Ni6Zn2Ge, (10-10) surface slab, roughly 12 angstroms thick, using the ordered phase's crystallographic axes, outermost nickel atoms replaced by gold / vdW-DF3-opt1 / electronic density of states near the Fermi level (within about 0.2 eV) 0.660 states/eV per atom